Computed values

| crystal | case | method | remark | smallest bond length between C of the adsorbate and Rh of the surface [Å] |
|---|---|---|---|---|
| atomic C on CHC-precovered Rh(111) (4.0 CHC/nm²) | slab cell with a surface area of 1.01 nm² | rev-vdW-DF2 | the surface itself rearranges; the layer rearranges into a lower form than its reference | 1.87 |